Computed values

With r2SCAN+rVV10, we obtain for the reaction Ge-O + CH3OH → Ge-OCH3 + H-O of one molecule with one Ge-O bond in GeO2 in the amorphous state (in the final state of the reaction at Ge in 4-fold O coordination, cleaving a typical 1.74 Å bond to O that linked 2 Ge at an angle of 126°) (remark: a learned potential made the glass) a Bader atomic charge Q of the attacked germanium centre of 2.50 e, a q_Bader(leaving O) of -1.25 e, a Bader effective charge of the O atom originating from the molecule of -1.19 e and a q_Bader(transferred H) of 0.65 e. Calculations on the reaction Ge-Se + CH3OH → Ge-OCH3 + H-Se of one molecule with one Ge-Se bond in GeSe in the amorphous state (no molecule present yet, one scissile bond of 2.36 Å chosen for a low-energy TS, Ge to be attacked linked to 4 Se, leaving-group Se linked to 2 Ge at 97° to that bond) with r2SCAN+rVV10 (remark: a learned potential made the glass) yield a Bader atomic charge Q of the attacked germanium centre of 0.96 e and a q_Bader(leaving Se) of -0.53 e. Calculations on the reaction Ge-S + HBr → Ge-Br + H-S of one molecule with one Ge-S bond in GeS2 in the amorphous state (in the transition-state structure for one 2.21 Å bond of the attacked GeS4 unit, selected for a low-energy TS, the leaving S bridging 2 Ge at an angle of 99°) with r2SCAN+rVV10 (remark: a learned potential made the glass; the attacked bond doesn't fully break) yield a Bader atomic charge Q of the attacked germanium centre of 1.39 e, a q_Bader(leaving S) of -0.44 e, a Bader effective charge of the Br atom originating from the molecule of -0.59 e and a q_Bader(transferred H) of 0.20 e. Calculations on the reaction Ge-Se + HBr → Ge-Br + H-Se of one molecule with one Ge-Se bond in GeSe2 in the amorphous state (before the molecule approaches the Ge of one GeSe3 unit, at a typical 2.65 Å bond whose leaving Se is shared by 3 Ge at 97° and 105° to it) with r2SCAN+rVV10 (remark: a learned potential made the glass) yield a Bader atomic charge Q of the attacked germanium centre of 0.66 e and a q_Bader(leaving Se) of -0.54 e.